α-cristobalite SiO2(101) with 4.9 F per nm², ligand transfer F* + CCl4 → Cl* + CFCl3, which hands Cl to a top Si atom (originally bonded to 3 O and 1 F), 1.63 nm² cell; HSE06-D3(BJ)//r2SCAN+rVV10 with a CCSD(T) cluster correction (remark: r2SCAN+rVV10 missed its lab check on barriers; the saddle may be that of another motion); intrinsic barrier from the adsorbed state 2.80 eV; transition state energy with respect to the separated reactants 2.44 eV; energy barrier of the back reaction from the adsorbed products 2.36 eV; overall activation energy with desorption included, taken as the largest climb from any state to a later one 2.80 eV